DFT results

With r²SCAN+rVV10 shifted to the HSE06 gap, we obtain for BiAg2Cs4Sb (space group #38) a calculated excess of the optical onset over the energy gap of 0.20 eV, an E_onset (direct absorption, α = 10/μm) of 2.13 eV, a direct optical absorption coefficient α at λ = 589 nm of 6.2 per μm and a limiting efficiency of a 0.5-micrometre-thick solar cell based on the direct absorption spectrum of 24.1 %.

With r²SCAN, we obtain for Pt2YLa (space group #38) a λ at the reflectance dip of 690 nm and a R at the reflectance dip of 34 %.